Simulation summary

β-MoSi₂ in P6₂22, No. 180, Ar interstitial | r²SCAN (remark: this charge state isn't settled) | d_min(Ar–Mo), q = +2: 2.22 Å | d_min(Ar–Si), q = 0: 2.25 Å | d_min(Ar–Si), q = -2: 2.32 Å